HISS gives the Zr–Zr complex (Zr_Si–Zr_Si) in quartz (silica) in P3221 (net spin 0 μB at charge 0 and 1 μB at charge -1, in a metastable form at charge 0) (remark: the same atoms are lower as another defect; the pair isn't bound at some charges; the carrier changes its orbital on the way; such barriers missed their lab check, and real ones can be far lower) a classical capture barrier from the configuration-coordinate curves (electron capture at charge 0) of 0.09 eV and a Marcus capture barrier (electron capture at charge 0) of 0.05 eV.
transition-state theory on PBEsol with r²SCAN+rVV10's prefactor gives one In adatom at the A step of Cu(111), the step with a square microfacet (remark: the same calculation in r2SCAN+rVV10 missed its lab check on barriers; only a scale, as the barrier is under 3 kT) a rate per path of hopping along the step's foot (400 °C) of 1.2e+11 s⁻¹.
HSE06 predicts that N on Si's site with added H near the interface of Si4O5N2 on Si(001) (2.1 Å into the Si from interface 1) (remark: one site in one model; the passivant doesn't stay bonded at the defect; its depth differs with its charge) has a net spin moment (charge state +2) of 0.00 μB.
r²SCAN+rVV10 on rev-vdW-DF2 geometries gives an ordered monolayer of the phosphonic acid C6H7O3P (R-PO(OH)2 → RPO3H* + ½ H2, R = phenyl) on bare NiAl(110) (3.46 molecules per nm², 2 per cell) (remark: not checked against measurements) a reaction energy per molecule (from the uncoated surface and the gas, negative if favourable) of -2.62 eV and a work function of the uncoated surface of 4.88 eV.
HSE06 predicts that nitrogen vacancy near the Si2N2O/Si(001) interface (1.4 Å into the amorphous Si2N2O from interface 1, at a site bonded to 3 Si) (remark: one site in one model) has a net spin moment (charge state -1) of 0.00 μB and a shortest distance across the vacancy, Si-Si (charge state -1) of 2.33 Å.
B2GP-PLYP-D3(BJ)//ωB97X-D3(BJ) gives the gas-phase dissociation TeH(NHtBu) → Te(NHtBu) + H (remark: not checked against measurements) a bond dissociation energy at 0 K of 2.43 eV.
rev-vdW-DF2//r²SCAN+rVV10 predicts that the reaction Hf* + 4 F* + 2 pyridine(g) → Hf vacancy + HfF4(py)2(g) (py = pyridine) at a top Hf atom (originally bonded to 6 F) on amorphous form of HfOF2 (1.39 nm² cell) (remark: not checked against measurements; one site of one small amorphous model) has an overall reaction energy per atom removed of 0.25 eV.
a mean-field microkinetic model on RPBE//rev-vdW-DF2 (worse than guessing on published processes) predicts that thermal ALD of TiSi2 on Si/Ti-terminated C54-TiSi2(131) (axes a < b < c) from Ti(C6H6)2, then SiH3Cl (doses: 10 Pa for 2 s then 100 Pa for 10 s, with 5 s purges) (remark: this model missed its lab check; the model has no sink for the precursor's carbon, so any that stays limits growth; saturation is unsure, as dense layers rebuild the surface; no growth of TiSi2; that may be false, as this functional puts deposition too far uphill) has a net Si growth per cycle (100 °C) of 0.00 atoms/nm², a net Ti growth per cycle (100 °C) of 0.00 atoms/nm², a net Si growth per cycle (200 °C) of 0.00 atoms/nm², a net Ti growth per cycle (200 °C) of 0.00 atoms/nm², a net Si growth per cycle (300 °C) of 0.00 atoms/nm² and a net Ti growth per cycle (300 °C) of 0.00 atoms/nm².
LAK on r²SCAN geometries gives a Zn atom (bonded to 4 O at 1.96 to 1.99 Å) in amorphous InZnO_x (In/Zn = 1/2) (defect-free, quenched sample 5) (remark: such values missed their lab check; a learned potential made the glass) a quadrupole coupling C_Q of ⁶⁷Zn of 13.7 MHz.
PBEsol on r²SCAN geometries predicts that Cd_i migration in titanium diboride in P6/mmm (remark: not checked against measurements) has a migration barrier (within the (001) plane) of 2.71 eV, a migration barrier (in all three dimensions) of 3.06 eV, an energy of the true interstitial above the lowest form, where it takes a host atom's site of 2.40 eV and a migration barrier as a true interstitial, never resting on a host atom's site of 0.31 eV.
HISS predicts that an interfacial In dangling bond backed by two P and one O, with Cl added, in Al2O3 on In-terminated InP(001) (0.3 Å into the InP from interface 2, the lower cation-terminated (001) face of InP against Al2O3) (remark: one site in one model; the defect moves or rebonds away from this site; the site was built around H, so may be tight; a lower structure may be missing; the passivant also bonds to other atoms; not checked against measurements) has a binding energy (positive if bound) relative to a free Cl atom (Fermi level at the VBM of InP) of 1.90 eV, a binding energy (positive if bound) relative to a free Cl atom (Fermi level at mid-gap of InP) of 2.75 eV and a binding energy (positive if bound) relative to a free Cl atom (Fermi level at the CBM of InP) of 3.60 eV.
PBEsol on HSE06 geometries predicts that the F–Y complex (F_O–Y_Zr) in monoclinic zirconia (charge -1, spin 1/2, on the O site with 3 Zr at a mean 2.09 Å, about C1 symmetry, nucleus: Zr with 7 O at 2.06 to 2.25 Å, 3.4 Å from the atom with the most spin) (remark: not checked against measurements) has a quadrupole coupling eQVzz/h of ⁹¹Zr of -26.6 MHz.
HISS gives S on O's site in rutile SnO2 in P42/mnm (net spin 0 μB at charge +6 and 1 μB at charge +5, in a metastable form at charge +5) (remark: it has rearranged away from the named sites; one charge is never the lowest (negative U); the same atoms are lower as another defect; an unsure charge correction; one vibration describes it poorly; such values missed their lab check) a Huang Rhys factor (charge +6, from the geometry of charge +5) of 51, an effective phonon energy (charge +6, along the +6/+5 configuration coordinate) of 61 meV and an effective phonon energy (charge +5, along the +6/+5 configuration coordinate) of 25 meV.
r²SCAN+rVV10 gives the reaction Al(CH3)3(g) + H* → Al(CH3)2* + CH4(g) (exchange with a surface group; the molecule's C atom bonds to the surface group's H atom, and the rest of the molecule stays on the surface) at a surface N atom on InN(000-1) surface with hydrogen adatoms (H on three top atoms in four, 1.30 nm² cell) a zero-point correction to the activation barrier (from the adsorbed state) of -0.13 eV, a zero-point correction to the transition-state energy (relative to the separated reactants) of -0.06 eV, a zero-point correction to the adsorption energy before reaction of 0.08 eV and a zero-point correction to the reaction energy (from the separated reactants to the separated products) of 0.01 eV.
r2SCAN gives interstitial Ir in Si-rich a-SiN:H (13 at.% H) (charge +3, mean over cells' lowest sites) (remark: this method missed its lab check; the glass is a bond-switching model) a distance from Ir to its nearest atom of 1.94 Å.
HSE06-D3(BJ)//r²SCAN+rVV10 predicts that the etch step (*Ge)(*Si)(*SiH)GeH + H2O(g) → (*Ge)(*Si)GeH(OH) + *SiH2 (H2O breaking the Ge-Si dimer bond) on Si0.5Ge0.5(100)-(2×1), with one H on each dimer atom (at the Ge that starts bonded to H at 1.54, Si at 2.40, Si at 2.46 and Ge at 2.44 Å, whose 2.46 Å bond breaks, 1.22 nm² cell) (remark: not checked against measurements; one random arrangement of the alloy) has an adsorption energy before reaction (negative if bound) of -0.23 eV and a reaction energy (from the separated reactants to the product) of 0.02 eV.